## polar orthorhombic (Pca21) Hf0.5Zr0.5O2 with Ga on 6.25% of the cation sites and compensating vacancies on 1.56% of the O sites, (111) film at -1% biaxial strain, one quasi-random Hf15Zr15Ga2O63 cell, single domain, axis 1 the long one and 3 along the polarization as counted from fluorite
r²SCAN+rVV10 results
remark: not checked against measurements
piezoelectric constant e33: -1.65 C/m²
piezoelectric constant e31: -1.44 C/m²
piezoelectric constant e32: -1.86 C/m²
piezoelectric constant e15: -0.22 C/m²
piezoelectric constant e24: 0.88 C/m²

## O-doped wurtzite Al0.75Sc0.25N with O on 6.25% of anion sites and charge-compensating vacancies on 2.08% of cation sites, (0001) film at 0% biaxial strain, one quasi-random Al35Sc12N45O3 cell, single domain
r²SCAN+rVV10 results
remark: not checked against measurements
piezoelectric constant e33: 2.05 C/m²
piezoelectric constant e31: -0.66 C/m²
piezoelectric constant e15: -0.27 C/m²
piezoelectric constant e31,f of a clamped film: -1.65 C/m²